Crystal, Symmetry, Case, Functional, Electron work function [eV]
(100) TaWMo surface, "Fmm2, no. 42", thickness t = 6.4 Å, revPBE, 3.3